{"formula": "amorphous In-Ga-Zn oxide (In:Ga:Zn = 4:1:1)", "case": "O atom (bonded to 2 In and 1 Zn; to 3 In and 1 Zn without the defect; 1.77 Å from the defect) at interstitial H (charge +1; as a hydroxyl; nearest metals Ga at 2.7 Å, In at 2.7 Å, In at 2.8 Å, In at 2.9 Å and In at 3.0 Å)", "xc": "HSE06 on r²SCAN geometries", "remark": "such values missed their lab check; a learned potential made the glass; includes a lasting rearrangement of the glass", "quadrupole coupling C_Q of ¹⁷O [MHz]": 3.12}
{"formula": "phosphosilicate glass with one P to eight Si (modelled as Si32P4O74)", "case": "reaction P-O + CH3OH → P-OCH3 + H-O of one molecule with one P-O bond, at one 1.58 Å bond picked as typical, with the attacked P bonded to 4 O, and the leaving O to 2 P at an angle of 132° to the bond", "xc": "PBE0-D3(BJ) on r²SCAN+rVV10 geometries", "remark": "the glass is a bond-switching model; the highest of 2 saddles; the H passes by way of another atom", "calculated gap of the cell at Γ (at the transition state) [eV]": 6.77}